* Hf3Sb on amorphous SiO2: DFT (r2SCAN) (remark: a learned potential made the glass) effective gate work function φ<sub>m</sub>,eff 4.02 eV, work function Φ of the detached electrode 3.85 eV, rigid work of separation 1.28 J/m^2
* P6/mmm VB2(10-11) on P63/mmc Ti3AlC2(0001): r2SCAN+rVV10 W<sub>sep</sub> 4.64 J/m^2, shortest distance across the interface 2.18 Å, work function difference (VB<sub>2</sub> minus Ti<sub>3</sub>AlC<sub>2</sub>) -0.0877 eV